| formula | symmetry | case | theory | density of states within about 0.2 eV of the Fermi level [states/eV per atom] | mean Fermi velocity [10⁵ m/s] | spin polarisation near the Fermi level [%] | largest spin moment on one atom [μB] |
|---|---|---|---|---|---|---|---|
| TiAu2Zn | P4/mmm | on the lattice of TiAu2Al | r²SCAN-L | 0.544 | 5.507 | 33.02 | 0.787 |